Calculated properties

MnFe3Al4 [P4/mmm] by MACE-MPA-0 (machine-learned potential) → ΔEf -0.3 eV/atom
La3YIn4 [P4/mmm, tetragonal] by DFT-HSE06 (remark: doubtful: it includes the strain energy of another functional's geometry) → ΔEf -0.6 eV/atom
NbSb6O12 [R-3] by DFT-PBEsol → ΔEf -1.6 eV/atom
Ni2In5 [C2/m, monoclinic] by DFT-PBEsol → ΔEf 0.1 eV/atom
Ni2AuSn [Amm2] by SevenNet-0 (machine-learned potential) (remark: doubtful: it relaxed to a cell whose proportions differ from the given one's by over 8%) → ΔEf -0.1 eV/atom
AgAl2Te4 [P-42m, tetragonal] by DFT-r2SCAN → ΔEf -0.4 eV/atom
Co3Ni5 [I-4m2, tetragonal] by DFT-PBEsol → ΔEf 0.0 eV/atom
MnCoNi6 [Pmm2] by DFT (LDA) (remark: doubtful: it includes the strain energy of another functional's geometry) → ΔEf 0.0 eV/atom
strontium metatantalate [P4/mmm, tetragonal] by DFT-HSE06 → ΔEf -3.1 eV/atom
WCo3 [Pm-3n, cubic] by PET-OMat-S (machine-learned potential) → ΔEf 0.1 eV/atom
Si6H18F2N2Pd [C2/m, monoclinic] by r²SCAN+rVV10 → ΔEf -0.2 eV/atom
ZnSiP2 [Pna21] by PET-OMAD-S (machine-learned potential) → ΔEf -0.3 eV/atom [experimental value: ZnSiP2 (I-42d): formation enthalpy -123.9 kJ/mol]
Li2SnTe3 [Cm, monoclinic], ordered, space group Cm by DFT-HSE06 → ΔEf -0.6 eV/atom
Pd2InSn [Pmmm, orthorhombic] by r²SCAN-L (remark: doubtful: it includes the strain energy of another functional's geometry) → ΔEf -0.3 eV/atom
Sc9Al3N2 [P-3m1, trigonal] by DFT-PBEsol → ΔEf -0.9 eV/atom
Zr8Pt4Zn3Hg [Immm] by DFT-r2SCAN → ΔEf -0.6 eV/atom